{"compound": "hexagonal La2O3", "system": "Cr(La) defect, charge -1, spin 2, about C1 symmetry, nucleus: La with 7 O at 2.34 to 2.77 Å, 4.03 Å from the atom with the most spin", "method": "DD-PBE0 on HSE06 geometries", "remark": "hardly checked against measurements for such a metal; the isotropic part lacks core polarization", "isotropic ¹³⁹La hyperfine coupling a [MHz]": 1.60, "axial ¹³⁹La hyperfine coupling b (A∥ = a + 2b) [MHz]": 0.27}
{"compound": "corundum (Al2O3)", "system": "(La(Al)–Zn(Al)) defect complex, charge 0, spin 1/2, about C1 symmetry, nucleus: La with 10 O at 2.14 to 3.00 Å, part of the defect, 4.12 Å from the atom with the most spin", "method": "DD-PBE0 on HSE06 geometries", "remark": "the isotropic part lacks core polarization", "isotropic ¹³⁹La hyperfine coupling a [MHz]": 61.4, "axial ¹³⁹La hyperfine coupling b (A∥ = a + 2b) [MHz]": 37.3}